First-principles data

Calculations on the reaction Si3H8* + I* → SiH3SiH2SiH2* + HI* on Si-terminated TiSi(210) (axes b < c < a) with harmonic transition-state theory on rev-vdW-DF2 (remark: this method missed its lab check on barriers; an adsorbate has partly split) yield a log10 of the forward rate constant in s⁻¹ at 200 °C, per site at unit coverages of 1.1, a log10 of the forward rate constant in s⁻¹ at 300 °C, per site at unit coverages of 3.2, a log10 of the forward rate constant in s⁻¹ at 400 °C, per site at unit coverages of 4.7 and a log₁₀(k_−1/s⁻¹), reverse step, per site with θ = 1 for each reacting adsorbate, T = 300 °C of 10.1.